First-principles data

According to HSE06, matlockite-type ClFSr (P4/nmm, tetragonal) has a net spin moment of 0.00 μB per atom.
According to HSE06, Nd2Mo4O15 (P-1) (remark: 4f moments left out) has a net spin moment of 0.00 μB per atom.